Simulation summary

Compound & Symmetry & System & Functional & E_form [eV/atom] \\
\hline
Ba2CuSi & Cmcm & - & r2SCAN & -0.25 \\
monoclinic KSi2N3 & C2 & no spin & r2SCAN+rVV10 & -1.10 \\
tetragonal Pt2ErSi2 & I4/mmm & - & r2SCAN & -1.04 \\
CsFeF4 & P4/mmm & - & r2SCAN & -2.83 \\
orthorhombic Ni4TbSi & Cmmm & - & r2SCAN & -0.60 \\
monoclinic CuBi2KS4 & P2/m & - & r2SCAN & -0.62 \\
tetragonal Ga2ReGe & P42/mnm & - & r2SCAN & -0.08 \\
orthorhombic SmCaSi2 & Pmmn & - & r2SCAN & -0.74 \\
La6ThO10(O2) & C2/m & - & r2SCAN & -3.57 \\
trigonal Sn2Hf5N4 & P-3m1 & - & r2SCAN & -1.36 \\
tetragonal Pb4RhK & P4/nbm & - & PBE & -0.14 \\
Si2P2S & P42/mnm & - & r2SCAN & -0.29 \\
wurtzstannite HgCu2GeS4 & - & - & r2SCAN & -0.38 \\
hexagonal cesium magnesium triiodide & P63/mmc & - & r2SCAN+rVV10 & -1.48 \\
Hf3VGeBi & P4/nmm & - & r2SCAN+rVV10 & -0.37 \\
rhombohedral Be6Ni12Ba & R-3m & - & r2SCAN & -0.12 \\
tetragonal Sn4PtIr3Ba2 & P4/nmm & no spin & PBE & -0.51 \\
orthorhombic PbCo2Er2 & Cmmm & - & r2SCAN & -0.38 \\
tetragonal Co2HgS2 & I4/mmm & - & PBE & -0.33 \\
tetragonal Li4S2O4 & P-42m & - & LDA & -1.88 \\
Pd4ZnGa2Al & P4/mmm & - & PBE & -0.64 \\
tetragonal Pd2ScSi2 & I4/mmm & - & r2SCAN & -0.84 \\
PrRuGe & P4/nmm & - & r2SCAN & -0.71 \\
La2ZrSe5 & Pnma & - & r2SCAN & -2.08 \\
KAg2TaS4 & I-42m & - & r2SCAN+rVV10 & -0.82 \\
orthorhombic SnCe2S5 & Pbam & - & r2SCAN & -1.70 \\
monoclinic ThGeSe & P21/m & - & r2SCAN+rVV10 & -1.45 \\
orthorhombic Al4GeAs2I2 & C2221 & - & r2SCAN+rVV10 & -0.46 \\
rhombohedral calcium fluorotitanate & R-3 & - & r2SCAN & -3.91 \\
ZrPS & P4/nmm & - & r2SCAN+rVV10 & -1.45 \\
triclinic Hf2Br6Cl & P-1 & - & vdW-DF-cx & -1.41 \\
tetragonal AlPb2CsTe4 & I-42m & - & r2SCAN+rVV10 & -0.62 \\